Calculated properties

When Y3PdCu2 (space group P4/mmm) is calculated with PET-OMat-S (machine-learned potential), the ΔE_f is -0.46 eV per atom.
When a ZrRh2(100) slab (space group Pnma, No. 62) (5.5 Å thick layer) is calculated with HSE06, the calculated bandgap is 0.00 eV.
When a Ra2GeO4(001) slab (space group I4/mmm, No. 139) (20.0 Å thick layer) is calculated with HSE12s, the CBM depth below vacuum is 0.67 eV.
When HCdOF (space group Pmn21, No. 31) is calculated with PBEsol, the volume is 11.4 Å³/atom.
We ran HSE06 on an AlB2-type TiB2(10-11) slab (10.1 Å thick layer) and found that its calculated bandgap is 0.00 eV. In experiments on bulk TiB2 (P6/mmm), the band gap is 0 eV (a metal, no gap).
When a Ti3Cu4Si2(10-10) slab (space group P-62m, No. 189) (5.2 Å thick layer) is calculated with AM05, the electron work function is 3.37 eV.
When a MgSc2Hf(110) slab (space group P4/mmm, No. 123) (9.0 Å thick layer) is calculated with r2SCAN, the DOS near E_F (about ±0.2 eV) is 1.040 states/eV per atom.
We ran PBEsol on neutral Vac_Se in Sc4SeS3 (space group Pm-3m, No. 221) (supercell size: 32 atoms, reference: pure elements) (remark: doubtful) and found that its energy of formation is 3.03 eV.